| Compound | Case | Theory | Remark | Result |
|---|---|---|---|---|
| O₃ on the clean TiO₂-terminated tetragonal SrTiO₃(001) surface | coverage 0.83 per nm², intact | rev-vdW-DF2//r2SCAN+rVV10 | the gap nearly closes, so it's sensitive to the cell and method; the real surface's reconstruction is left out | adsorption energy, negative when adsorption is favourable -1.06 eV |
| Rh(EtCp)(CO)2 adsorbed on Rh(111) precovered with 10.2 H per nm² | 1.57 nm² cell | r2SCAN+rVV10//rev-vdW-DF2 | the same calculation in rev-vdW-DF2 missed its lab check on clean surfaces; the slab's lower magnetic state isn't used | surface binding energy of the adsorbate, Eb (negative if bound) -3.63 eV |
| Ru(dmpd)2 adsorbed on Ru(0001) | dmpd: 2,4-dimethylpentadienyl | rev-vdW-DF2 | this method missed its lab check | surface binding energy of the adsorbate, Eb (negative if bound) -1.45 eV |
| IrCp(CO)2 adsorbed on Ir(211) precovered with 1.6 (Cp) per nm² | 1.82 nm² cell | optB88-vdW//rev-vdW-DF2 | the same calculation in rev-vdW-DF2 missed its lab check on clean surfaces | surface binding energy of the adsorbate, Eb (negative if bound) -4.60 eV |
| Co(CO)₄ adsorbed on (100)-oriented CoSi with Co/Si termination after predeposition of 13.7 Si atoms/nm² | 1.17 nm² cell | rev-vdW-DF2 | this method missed its lab check on clean surfaces; the surface itself rearranges | surface binding energy of the adsorbate, Eb (negative if bound) -2.36 eV |
| Mo(CH2CHCH2)Cp(CO)2 adsorbed on Mo(321) precovered with 10.8 O per nm² | 1.67 nm² cell | r2SCAN+rVV10//rev-vdW-DF2 | the same calculation in rev-vdW-DF2 missed its lab check on clean surfaces; an adsorbed state may be short-lived; it may split as it lands | surface binding energy of the adsorbate, Eb (negative if bound) -1.04 eV |
| SiH2I2 adsorbed on Si-terminated tetragonal WSi2(112) precovered with 14.5 Si per nm² | 1.24 nm² cell | r2SCAN+rVV10//rev-vdW-DF2 | the same calculation in rev-vdW-DF2 missed its lab check on clean surfaces; the surface itself rearranges; the layer rearranges into a lower form than its reference; an adsorbed state may be short-lived; the search may have missed a lower arrangement of the layer | surface binding energy of the adsorbate, Eb (negative if bound) -0.85 eV; adsorption energy relative to that on the clean surface (positive = destabilized) -0.19 eV |
| CO adsorbed on Ru/Si-terminated CsCl-type RuSi(110) precovered with 6.2 CO per nm² | 0.97 nm² cell | RPBE//rev-vdW-DF2 | the same calculation in rev-vdW-DF2 missed its lab check on clean surfaces | surface binding energy of the adsorbate, Eb (negative if bound) -0.75 eV; adsorption energy relative to that on the clean surface (positive = destabilized) 0.65 eV |
| α-cristobalite SiO₂(101) with 4.9 Cl per nm² and adsorbed WF₆ | coverage 0.61 per nm², intact | HSE06-D3//r2SCAN+rVV10 | not checked against measurements | adsorption energy, negative when adsorption is favourable -0.35 eV |
| SiFI₃ on (131)-oriented C54 TiSi₂ with a mixed Si/Ti terminating layer (crystal axes chosen so that a < b < c) | - | optB88-vdW//rev-vdW-DF2 | the same calculation in rev-vdW-DF2 missed its lab check; an adsorbate has partly split; close to its periodic image, so may depend on the cell's size; some starts fell apart, so it may be short-lived | surface binding energy of the adsorbate, Eb (negative if bound) -2.71 eV; energy of formation from HF(g), SiH₄(g), HI(g) and H₂(g) -5.98 eV |
| SiH₃(NiPr₂) adsorbed on amorphous HfO₂ with 6.7 F per nm² | coverage 0.84 per nm², intact | RPBE-D3//r2SCAN+rVV10 | not checked against measurements; one small patch, and a learned potential made the glass; the surface is metastable, as it has a lower form | adsorption energy, negative when adsorption is favourable -0.97 eV |
| adsorbed SiHCl₃ on a bare β-Si₃N₄ (0001) surface | coverage 0.67 per nm², intact | r2SCAN+rVV10 | not checked against measurements; the surface is metastable, as it has a lower form; at best metastable, as a reacted form is lower in r2SCAN+rVV10 | adsorption energy, negative when adsorption is favourable -3.24 eV |
| CH3 adsorbed on Si-terminated NbSi2(10-12) precovered with 16.9 Nb per nm² | 1.53 nm² cell | RPBE//rev-vdW-DF2 | the same calculation in rev-vdW-DF2 missed its lab check on clean surfaces; the surface itself rearranges; the layer rearranges into a lower form than its reference; an adsorbed state may be short-lived; the layer is metastable | surface binding energy of the adsorbate, Eb (negative if bound) -2.11 eV; adsorption energy relative to that on the clean surface (positive = destabilized) -0.09 eV |
| GaMe3 adsorbed on AlN(0001), with OH on three in four of the top Al atoms and H2O on the rest | coverage 1.00 per nm², intact | ωB97M-V//r2SCAN+rVV10 | not checked against measurements; the slab has an unscreened polarization field; the surface is metastable, as it has a lower form; a bond of the surface opens | adsorption energy, negative when adsorption is favourable -0.83 eV |
| SiHCl₃ on the Si-terminated (112) surface of tetragonal MoSi₂ bearing 1.8 C₆H₆ species per nm² | 1.65 nm² cell | optB88-vdW//rev-vdW-DF2 | the same calculation in rev-vdW-DF2 missed its lab check on clean surfaces | surface binding energy of the adsorbate, Eb (negative if bound) -0.75 eV |
| Rh(CH₂CHCH₂)(CO)₂ adsorbed on (110)-oriented, Al/Rh-terminated RhAl after prior adsorption of 4.0 Al(CH₃) per nm² | 1.01 nm² cell | optB88-vdW//rev-vdW-DF2 | the same calculation in rev-vdW-DF2 missed its lab check on clean surfaces; an adsorbed state may be short-lived | surface binding energy of the adsorbate, Eb (negative if bound) -2.50 eV; adsorption energy relative to that on the clean surface (positive = destabilized) 0.39 eV |
| MeCpH adsorbed on Si-terminated ZrSi2(021) (axes c < a < b) | MeCpH: 1-methylcyclopentadiene | optB88-vdW//rev-vdW-DF2 | the same calculation in rev-vdW-DF2 missed its lab check | surface binding energy of the adsorbate, Eb (negative if bound) -1.47 eV; E_form using CH₄ gas and H₂ gas as references 4.98 eV |
| octafluorocyclobutane adsorbed on a free monolayer of WS2 | coverage 0.72 per nm², intact | r2SCAN+rVV10 | not checked against measurements | adsorption energy, negative when adsorption is favourable -0.34 eV |
| acetylacetone (enol) adsorbed on fluorinated bixbyite In2O3(111), with 10.1 F per nm² | coverage 0.56 per nm², intact | r2SCAN+rVV10 | not checked against measurements; one of several forms of this termination | adsorption energy, negative when adsorption is favourable -1.51 eV |
| AlFI₂ on Al-terminated ZrAl₃(110) with the ZrAl₃-type (D0₂₃) structure | - | rev-vdW-DF2 | this method missed its lab check | surface binding energy of the adsorbate, Eb (negative if bound) -2.62 eV; E_f (vs. Al(s), HF(g), HI(g), H₂(g)) -5.66 eV |
| RuCp2 adsorbed on fluorinated monoclinic ZrO2(001), with 7.5 bridging F per nm² | coverage 0.93 per nm², intact | rev-vdW-DF2//r2SCAN+rVV10 | not checked against measurements | adsorption energy, negative when adsorption is favourable -0.57 eV |
| SiH₃CH₃ adsorbed on Si-terminated CoSi₂(111) carrying 4.0 preadsorbed C5H5 per nm² | 1.49 nm² cell | optB88-vdW//rev-vdW-DF2 | the same calculation in rev-vdW-DF2 missed its lab check on clean surfaces; the layer has a lower arrangement that the search missed | surface binding energy of the adsorbate, Eb (negative if bound) -0.46 eV |
| CH₃CCH adspecies on the Al termination of NiAl(100) | - | RPBE//rev-vdW-DF2 | the same calculation in rev-vdW-DF2 missed its lab check | surface binding energy of the adsorbate, Eb (negative if bound) -2.15 eV; E_form using CH₄ gas and H₂ gas as references 2.82 eV |
| CHF3 adsorbed on fluorinated bixbyite Y2O3(111), with 3.1 bridging F per nm² | coverage 0.52 per nm², intact | r2SCAN+rVV10 | not checked against measurements | adsorption energy, negative when adsorption is favourable -0.66 eV |
| Al(CH3CH(CH2)CH3)2(dmap) adsorbed on Al-terminated Ni2Al3(10-11) | dmap: 1-dimethylamino-2-propoxide | r2SCAN+rVV10//rev-vdW-DF2 | the same calculation in rev-vdW-DF2 missed its lab check | surface binding energy of the adsorbate, Eb (negative if bound) -2.06 eV; formation energy with Al(s), CH₄(g), H₂O(g), NH₃(g) and H₂(g) as reference species 7.14 eV |
| HBr adsorbed on GaN(0001), with H on three in four of the top Ga atoms | coverage 0.95 per nm², intact | rev-vdW-DF2//r2SCAN+rVV10 | not checked against measurements; the slab has an unscreened polarization field; at best metastable, as a reacted form is lower in r2SCAN+rVV10 | adsorption energy, negative when adsorption is favourable -0.13 eV |
| SiMe3Cl adsorbed on bare anatase TiO2(001) | coverage 0.78 per nm², intact | rev-vdW-DF2//r2SCAN+rVV10 | not checked against measurements; the real surface's reconstruction is left out; the surface is metastable, as it has a lower form; at best metastable, as a reacted form is lower in r2SCAN+rVV10 | adsorption energy, negative when adsorption is favourable -0.58 eV |
| MoI₄ adsorbed on a silicon-terminated Mo₃Si(110) slab precovered with 14.8 hydrogen atoms per nm² | 1.35 nm² cell | rev-vdW-DF2 | this method missed its lab check on clean surfaces; the layer rearranges into a higher form than its reference, and a lower one may exist; an adsorbed state may be short-lived | surface binding energy of the adsorbate, Eb (negative if bound) -3.31 eV |
| Al(C₂H₅)₃ adsorbed on the mixed aluminum/cobalt-terminated (110) face of CoAl already carrying 14.3 aluminum adatoms per square nanometer | 0.91 nm² cell | optB88-vdW//rev-vdW-DF2 | the same calculation in rev-vdW-DF2 missed its lab check on clean surfaces; an adsorbed state may be short-lived; it may split as it lands | surface binding energy of the adsorbate, Eb (negative if bound) -1.75 eV; adsorption energy relative to that on the clean surface (positive = destabilized) -0.07 eV |
| SF₆ on the fully Si–Cl terminated Si(111) surface | coverage 0.87 per nm², intact | HSE06-D3//r2SCAN+rVV10 | not checked against measurements | adsorption energy, negative when adsorption is favourable -0.16 eV |
| CH₃OH adsorbed on the Al/Cu-terminated (001) surface of η2-CuAl, indexed with b < c < a | - | optB88-vdW//rev-vdW-DF2 | the same calculation in rev-vdW-DF2 missed its lab check | surface binding energy of the adsorbate, Eb (negative if bound) -1.02 eV; formation energy taking CH₄(g), H₂O(g) and H₂(g) as reference states 0.13 eV |
| atomic Cl coadsorbed with a pre-existing Ta adlayer (17.7 atoms nm⁻²) on Si-terminated TaSi₂(101̄2) | 1.53 nm² cell | rev-vdW-DF2 | this method missed its lab check on clean surfaces; the surface itself rearranges; an adsorbed state may be short-lived; the layer has a lower arrangement that the search missed | surface binding energy of the adsorbate, Eb (negative if bound) -4.97 eV |